| Crystal | Case | Theory | Remark | ΔBE(Ge 3d5/2) vs. Ge bonded to 3 H and Ge in Ge2H6(g) [eV] | Ge 3d5/2 chemical shift in the initial-state approximation, referenced to germanium bonded to 3 H and one Ge in the free Ge2H6 molecule [eV] | Core-hole screening contribution to the Ge 3d5/2 binding energy shift with respect to Ge bound to 3 H and another Ge in gaseous Ge2H6 [eV] |
|---|---|---|---|---|---|---|
| am-SiO2 with a surface OH concentration of 4.1 per nm² | Ge atom (in GeH2; bonded to 2 H, and to 2 O of the surface) of the adsorbed product of the step O-H* + O-GeH3* → (O)2GeH2* + H2 (earlier: Ge2H6 binds at O-H and loses GeH3 as GeH4; GeH3 = germyl), at a coverage of 0.69/nm² | r2SCAN ΔSCF on r2SCAN+rVV10 geometries | not checked against measurements; one small patch, and a learned potential made the glass; the surface is metastable, as it has a lower form; a 3p hole stands in for the 3d one; the product may have lower forms | 1.46 | 1.75 | -0.29 |